{"formula": "orthorhombic Ca2MgWN4", "sg": "Pmn2_1", "xc": "r²SCAN", "electric field gradient (EFG) Vzz at calcium nuclei [×10²¹ V/m²]": -2.80, "Ca quadrupolar asymmetry parameter ηQ": 0.26, "magnitude of the Ca quadrupole coupling constant [MHz]": 2.76, "position of the highest-frequency peak in the calcium NQR spectrum [MHz]": 0.587, "electric field gradient (EFG) Vzz at magnesium nuclei [×10²¹ V/m²]": -0.61, "Mg quadrupolar asymmetry parameter ηQ": 0.90}